First-principles data

## amorphous InGaZnO4, reaction Ga-O + NH3 → Ga-NH2 + H-O of one molecule with one Ga-O bond, at one 1.84 Å bond picked as typical, with the attacked Ga bonded to 4 O, and the leaving O to 2 Ga and 1 Zn at angles of 111° and 113° to the bond, at the transition state
r2SCAN+rVV10 results
remark: a learned potential made the glass; other bonds change too; the attacked bond doesn't fully break
imaginary wavenumber ν̃‡ with the spectator glass atoms fixed: 299 cm^-1
distance of the departing oxygen atom from the attacked gallium atom: 1.91 Å
internuclear distance r between the attacked gallium and the nitrogen of the attacking molecule: 2.48 Å
distance between the N of the molecule and the transferred H: 1.39 Å
distance between the leaving-group oxygen and the transferring hydrogen: 1.08 Å

## amorphous As2Se3, reaction As-Se + NH3 → As-NH2 + H-Se of one molecule with one As-Se bond, at one 2.5 Å bond picked as typical, with the attacked As bonded to 3 Se, and the leaving Se to 2 As at an angle of 88° to the bond, at the transition state
r2SCAN+rVV10 results
remark: a learned potential made the glass; the attacked bond doesn't fully break
imaginary wavenumber ν̃‡ with the spectator glass atoms fixed: 450 cm^-1
distance of the departing selenium atom from the attacked arsenic atom: 3.10 Å
internuclear distance r between the attacked arsenic and the nitrogen of the attacking molecule: 1.89 Å
distance between the N of the molecule and the transferred H: 1.59 Å
distance between the leaving-group selenium and the transferring hydrogen: 1.60 Å

## glassy Zr2Al2O7, reaction Zr-O + NH3 → Zr-NH2 + H-O of one molecule with one Zr-O bond, at a typical 2.17 Å Zr–O bond (attacked Zr with CN = 8 to O, leaving O bound to 1 Al + 2 Zr, angles 97° and 112° to the bond), at the saddle point
r2SCAN+rVV10 results
remark: a learned potential made the glass; other bonds change too; the attacked bond doesn't fully break
imaginary wavenumber ν̃‡ with the spectator glass atoms fixed: 421 cm^-1
distance of the departing oxygen atom from the attacked zirconium atom: 2.73 Å
internuclear distance r between the attacked zirconium and the nitrogen of the attacking molecule: 2.16 Å
distance between the N of the molecule and the transferred H: 1.80 Å
distance between the leaving-group oxygen and the transferring hydrogen: 0.97 Å

## amorphous CaMgSi2O6, reaction Ca-O + H2 → Ca-H + H-O of one molecule with one Ca-O bond, at one 2.31 Å bond picked for a low transition state, with the attacked Ca bonded to 6 O, and the leaving O to 1 Si and 2 Ca at angles of 108° and 132° to the bond, at the transition state
r2SCAN+rVV10 results
remark: a learned potential made the glass; other bonds change too; the attacked bond doesn't fully break
imaginary wavenumber ν̃‡ with the spectator glass atoms fixed: 123 cm^-1
distance of the departing oxygen atom from the attacked calcium atom: 2.53 Å
distance of the molecule's attacking hydrogen atom from the attacked calcium atom: 2.40 Å
distance of the transferred hydrogen from the incoming molecule's attacking hydrogen: 1.75 Å
distance between the leaving-group oxygen and the transferring hydrogen: 1.00 Å

## borophosphosilicate glass with three B and two P to 14 Si (modelled as Si28B6P4O75), reaction B-O + HBr → B-Br + H-O of one molecule with one B-O bond, at one 1.35 Å bond picked for a low product, with the attacked B bonded to 3 O, and the leaving O to 1 B and 1 Si at an angle of 134° to the bond, at the transition state
r2SCAN+rVV10 results
remark: the glass is a bond-switching model; the attacked bond doesn't fully break
imaginary wavenumber ν̃‡ with the spectator glass atoms fixed: 300 cm^-1
distance of the departing oxygen atom from the attacked boron atom: 1.46 Å
internuclear distance r between the attacked boron and the bromine of the attacking molecule: 2.98 Å
distance between the Br of the molecule and the transferred H: 2.28 Å
distance between the leaving-group oxygen and the transferring hydrogen: 1.01 Å

## SiO2 glass with six Si atoms per OH group (represented by Si36O75H6), reaction Si-OH + H2S → Si-SH + H2O of one molecule with one Si-OH bond, at one 1.61 Å bond picked for a low transition state, with the attacked Si bonded to 4 O, and the leaving O to 1 H and 1 Si at an angle of 119° to the bond, at the transition state
r2SCAN+rVV10 results
remark: the glass is a bond-switching model; the highest of 2 saddles
imaginary wavenumber ν̃‡ with the spectator glass atoms fixed: 399 cm^-1
distance of the departing oxygen atom from the attacked silicon atom: 1.78 Å
internuclear distance r between the attacked silicon and the sulfur of the attacking molecule: 2.46 Å
distance between the S of the molecule and the transferred H: 1.82 Å
distance between the leaving-group oxygen and the transferring hydrogen: 1.09 Å

## glassy WO3, reaction W-O + H2S → W-SH + H-O of one molecule with one W-O bond, at one 1.7 Å bond picked for a low transition state, with the attacked W bonded to 4 O, and the leaving O to 1 W, at the transition state
r2SCAN+rVV10 results
remark: a learned potential made the glass; other bonds change too; its cells are open ones, with large voids; the attacked bond doesn't fully break
imaginary wavenumber ν̃‡ with the spectator glass atoms fixed: 819 cm^-1
distance of the departing oxygen atom from the attacked tungsten atom: 1.78 Å
internuclear distance r between the attacked tungsten and the sulfur of the attacking molecule: 3.53 Å
distance between the S of the molecule and the transferred H: 1.65 Å
distance between the leaving-group oxygen and the transferring hydrogen: 1.24 Å

## glassy Y2O3, reaction Y-O + H2 → Y-H + H-O of one molecule with one Y-O bond, transition state at one 2.29 Å bond chosen for its low TS energy, attacked Y coordinated by 6 O, leaving O by 3 Y at 104° and 151° to that bond
r2SCAN+rVV10 results
remark: a learned potential made the glass; the attacked bond doesn't fully break
imaginary wavenumber ν̃‡ with the spectator glass atoms fixed: 287 cm^-1
distance of the departing oxygen atom from the attacked yttrium atom: 2.42 Å
distance of the molecule's attacking hydrogen atom from the attacked yttrium atom: 2.47 Å
distance of the transferred hydrogen from the incoming molecule's attacking hydrogen: 0.87 Å
distance between the leaving-group oxygen and the transferring hydrogen: 1.44 Å